With r²SCAN, we obtain for K4Er3ScO8 (space group R-3m) an electron density of states mass of 1.1 m_e, an effective density of conduction states at 300 K of 2.7e+19 per cm³, a distance to the next conduction band of 0.03 eV, a hole mass of 1.9 m_e, a hole density of states mass of 3.8 m_e and an effective density of valence states at 300 K of 1.9e+20 per cm³. With r²SCAN, we obtain for HfNbAu₆ intermetallic (space group No. 12) a quadrupole coupling size (Nb) of 48.7 MHz and a highest NQR line (Nb) of 8.10 MHz. With r²SCAN, we obtain for rhodium tantalum silicide (Rh₂TaSi) (space group No. 139) a mean Bader basin volume (Rh) of 15.6 Å³, a mean Bader basin volume (Ta) of 12.4 Å³ and a mean Bader basin volume (Si) of 13.5 Å³. With r²SCAN, we obtain for lanthanum platinum zinc silicide (La₃Pt₂Zn₂Si₄) (space group No. 71) a mean Bader charge (La) of 1.61 e, a mean Bader charge (Pt) of -1.71 e, a mean Bader charge (Zn) of -0.02 e and a mean Bader charge (Si) of -0.34 e. With r²SCAN, we obtain for LaNi2Zn2 (space group I4/mmm) a plasma frequency of 4.93 eV, a rms Fermi velocity of 5.36 ×10⁵ m/s, a resistivity times mean free path of 11.4 ×10⁻¹⁶ Ω m², a lowest plasma frequency of 3.93 eV, a highest plasma frequency of 5.36 eV and a resistivity times mean free path along best axis of 9.67 ×10⁻¹⁶ Ω m². With r2SCAN+rVV10, we obtain for BrCs₂I₅Nb (space group No. 107) an electron mass (in the ab plane) of 1.7 m_e and an electron mass (along c) of 0.95 m_e. With r²SCAN, we obtain for nickel zinc silicide (Ni₈ZnSi₂) (space group No. 12) a field gradient Vzz (Zn) of -2.32 ×10²¹ V/m², a field gradient's asymmetry (Zn) of 0.21, a quadrupole coupling size (Zn) of 6.84 MHz, a highest NQR line (Zn) of 2.03 MHz, a field gradient Vzz (Si) of 2.17 ×10²¹ V/m² and a field gradient's asymmetry (Si) of 0.76. With r²SCAN, we obtain for Y2Ni4RuGa3 (space group P-4m2) a mean Bader charge (Y) of 1.74 e, a mean Bader charge (Ni) of -0.61 e, a mean Bader charge (Ru) of -0.58 e and a mean Bader charge (Ga) of -0.15 e. With r²SCAN, we obtain for lanthanum magnesium antimonide (La₆Mg₅Sb) (space group No. 65) an elastic constant (C11) of 75.5 GPa, an elastic constant (C12) of 7.4 GPa, an elastic constant (C13) of 33.9 GPa, an elastic constant (C22) of 74.8 GPa, an elastic constant (C23) of 30.7 GPa and an elastic constant (C33) of 48.9 GPa. With r²SCAN, we obtain for VNiPt₂ intermetallic (space group No. 59) a unscreened plasma energy of free electrons of 3.56 eV, a least unscreened plasma energy over polarisations of 2.61 eV, a lowest plasmon of 22.00 eV, a plasmonic quality −ε1/ε2 at 633 nm of 0.05, a sunlight absorbed by an opaque piece of 33 % and a daylight through a 10 nm film of 7 %. With r²SCAN, we obtain for O₆PbRuTe (space group No. 149) an energy of formation of -1.19 eV/atom. With HSE, we obtain for strontium manganese oxide (Sr₃Mn₂O₆) (space group No. 167) a sizes of the largest moments within atomic spheres (Mn) of 4.21 μB.